Zr5Mo (P4/mmm), (101) surface, 12.7 Å film; PBEsol (remark: doubtful: the cells may differ in a second way, such as a distortion that only some of them made, so their differences needn't come from the stated change); specific surface energy 2.00 J/m2